DFT results

Formula & Symmetry & System & Method & Result \\
\hline
Y2Fe2Ga & Immm & on the lattice of Y2Ru2Ga & LDA & density of states within about 0.2 eV of the Fermi energy 1.184 states/eV per atom; spin polarization around the Fermi energy -33.02 %; maximum site-projected spin moment 1.202 μ_B \\
Mg2Pd3Sn & P-3m1 & - & r2SCAN-L & density of states within about 0.2 eV of the Fermi energy 0.353 states/eV per atom \\
copper germanium telluride & Imm2 & -0.75% uniaxial strain along [001] & r2SCAN+SOC & density of states within about 0.2 eV of the Fermi energy 0.146 states/eV per atom; energy relative to the unstrained structure 0.171 meV per atom; applied uniaxial stress (σ > 0 for tension) -0.299 GPa \\
InHf4N4 & I4/m & - & TPSS & density of states within about 0.2 eV of the Fermi energy 0.347 states/eV per atom \\